DFT results

| Crystal | Symmetry | System | Theory | Remark | Hole mass (harmonic mean over directions) [m_e] |
|---|---|---|---|---|---|
| Ga3PAs2 | P3m1 | - | LDA | - | 0.098 |
| KCu$_2$NbSe$_4$ | Ama2, orthorhombic | P = 4 GPa | GGA-PBE | doubtful | 0.910 |
| Ba2PbSn3O9 | P4/mmm | - | GGA-PBE | doubtful | 1.238 |
| Y$_5$ScTa$_2$O$_{14}$ | C2/m, monoclinic | - | mBJ | - | 2.683 |
| Cs2PtC2 | P-3m1 | - | optB88-vdW | - | 0.390 |
| MgSnO2 | P4mm | on the lattice of CdSnO2 | rev-vdW-DF2 | doubtful | 1.156 |
| HgZn5S6 | P3m1 | - | LDA (VWN) | - | 0.432 |
| Tl$_2$CdSnTe$_4$ | I-42m, tetragonal | -0.75% uniaxial deformation along [110] | MS2 | - | 0.427 |